Computed values

loss of one H atom from adsorbed CH₃NCH to the Ni(111) surface, leaving CH₃NC* and H*
functional: RPBE//rev-vdW-DF2
E_TS − E_IS, with the adsorbed reactant as initial state: 0.69 eV